vdW-DF-cx run on NaCu₇O₄ in C2/m, monoclinic finished: electron effective mass = 1.46 m_e
rVV10 run on RePtS₃Se in P3m1, trigonal finished: formation energy = -0.27 eV/atom
HSE06 run on Mo₃Fe in Pm3̄n, cubic finished: calculated band gap = 0.00 eV
MACE-MPA-0+D3(BJ) (machine-learned potential) run on BaAl₂HfO₆ in R3̄, rhombohedral finished: shear modulus (Hill average) = 46.11 GPa, Young's modulus (Hill average) = 120.6 GPa, elastic constant C11 = 245.4 GPa, elastic constant C12 = 83.51 GPa, elastic constant C13 = 40.48 GPa, elastic constant C33 = 156.7 GPa